Computed values

formula & space group & system & theory & remark & result \\
\hline
PbTiCl3I3 & - & sheet & PW91 & doubtful & ionization potential 6.09 eV \\
BaCa$_{2}$F$_{6}$ & P-3m1, No. 164 & P3m1 order with 17% unlike pairs & DFT (PBEsol) & - & volume 15.3 Å³ per atom \\